Computed values

When Au2Ge2ScY (space group P3m1) ((0001) biaxial strain, ε∥ = +1.6%, ε⊥ = 0) is calculated with DFT-r2SCAN, the lowest optical phonon frequency at Γ (imaginary shown as negative) is 64.77 1/cm.
When CSbZr2 (space group P63/mmc) is calculated with DFT-HSE06, the average volume per atom is 17.7 Å3/atom.
When SrAg2S2 (space group I41/amd) is calculated with DFT-PBEsol, the mean clamped-ion dielectric constant is 6.744 and the isotropically averaged refractive index n(λ → ∞) is 2.597.
We ran DFT-PBEsol on As2CuSn (space group I-42d) and found that its bulk modulus B is 69 GPa.
We ran MACE-MPA-0 (machine-learned potential) on ZrNbGe2Sb2 (space group P4mm) (-2% biaxial strain in the (001) plane) and found that its lowest optical phonon frequency at Γ (imaginary shown as negative) is 104.7 1/cm.
We ran r²SCAN+SOC on Au3Pd (space group Fmmm) and found that its average volume per atom is 16.7 Å3/atom.
We ran WC on LaY (space group P-3m1) (remark: doubtful: it includes the strain energy of another functional's geometry) and found that its E_form is 0.05 eV per atom.
We ran DFT-r2SCAN on LaO4Ta (space group I41/a) (under biaxial strain of +2.4% in the (001) plane) and found that its lowest optical phonon frequency at Γ (imaginary shown as negative) is 79.26 1/cm.
We ran DFT-r2SCAN on Al4S7Sr (space group C2/c) and found that its E_form is -1.50 eV per atom.
We ran DFT-PBEsol on BeHg3S4 (space group I-42m) (under biaxial strain of -1% in the (001) plane) and found that its average volume per atom is 21.7 Å3/atom.
When Ga3In2SiY6 (space group I4mm) is calculated with DFT-PBEsol, the E_form is -0.59 eV per atom.
When AsHfMgP (space group P2/m) is calculated with PET-OMat-S (machine-learned potential), the S-wave velocity of the polycrystalline material is 2.742 km s⁻¹ and the θD^el is 334.9 K.
When CsKPdCl4 (space group Pmmm) (-3% biaxial strain in the (001) plane) is calculated with DFT (LDA), the calculated lowest direct bandgap is 1.426 eV.
We ran rev-vdW-DF2 on Ti2AuC (space group R3m) and found that its average volume per atom is 13.8 Å3/atom.
When Sr2BaBN3 (space group P4/mmm) is calculated with PET-OMAD-S (machine-learned potential), the average volume per atom is 18.4 Å3/atom.
We ran DFT-HSE06 on In2Al2N3As (space group Pmm2) and found that its E_form is -0.39 eV per atom.
When AgBaLaO4 (space group I4mm) is calculated with DFT-HSE06, the lowest optical phonon frequency at Γ (imaginary shown as negative) is -68.21 1/cm.
When ZrMoSe3Te (space group P3m1) is calculated with BEEF-vdW, the bulk modulus B is 19 GPa.
When Cd7ZnTe8 (space group P3m1) is calculated with Stillinger-Weber (force field) (remark: without LO-TO splitting), the ω_max(Γ) is 259 1/cm.
We ran DFT-HSE06 on Cl4CuGa (space group I-4) and found that its calculated E_gap is 3.93 eV.
We ran DFT-r2SCAN on Al (space group P6/mmm) and found that its density of states within about 0.2 eV of the Fermi energy is 0.396 states/eV per atom and its Fermi velocity averaged over the Fermi surface is 14.45 10⁵ m/s.
We ran PET-OMAD-S (machine-learned potential) on BaN2Sn (space group I-42d) and found that its shear modulus (VRH average) is 29.28 GPa, its E_VRH is 78.59 GPa, its elastic stiffness coefficient c11 is 191.3 GPa, its elastic stiffness coefficient c12 is 60.93 GPa, its elastic stiffness coefficient c13 is 60.11 GPa and its elastic stiffness coefficient c33 is 78.51 GPa.
We ran DFT-r2SCAN on GeMgP2 (space group Pna21) and found that its static relative permittivity is 10.5.
When CsCaBN2 (space group I-4m2) is calculated with sX-LDA, the calculated E_gap is 0.90 eV.
When MoNbZr (space group Imma) is calculated with DFT-r2SCAN, the E_form is -0.08 eV per atom.
When WZr5 (space group C2/m) is calculated with DFT-r2SCAN, the density of states within about 0.2 eV of the Fermi energy is 1.244 states/eV per atom.
We ran AM05 on ordered HgS0.5Te0.5 (space group R3m) and found that its average volume per atom is 29.4 Å3/atom.
When L11 CuPt (under biaxial strain of +4.5% in the (11-20) plane) is calculated with DFT-PBEsol, the lowest optical phonon frequency at Γ (imaginary shown as negative) is 87.33 1/cm.
We ran HSE06+BSE on fluorite CeO2 (uniaxial strain ε = +1.6% along [110]) (remark: doubtful) and found that its binding energy Eb of the lowest-energy direct exciton is 0.411 eV, its lowest bright exciton energy is 3.213 eV and its refractive index at 589 nm including excitonic effects is 2.733. In experiments on unstrained CeO2 (cubic, Fm-3m), the refractive index is 2.2 (at 5000 nm).
When CsF6LiPd (space group P312) is calculated with DFT-PBEsol, the E_form is -2.12 eV per atom.
We ran PET-MAD-S 1.6 (machine-learned potential) on ordered PbGe0.25Sn0.75 (space group Amm2) ((010) biaxial strain, ε∥ = -2.4%, ε⊥ = 0) and found that its strain energy Es is 12.35 meV/atom and its mean in-plane stress (negative in compression) is -2.381 GPa.
When BCo3Zr (space group Pm-3m) is calculated with BEEF-vdW, the average volume per atom is 11.7 Å3/atom.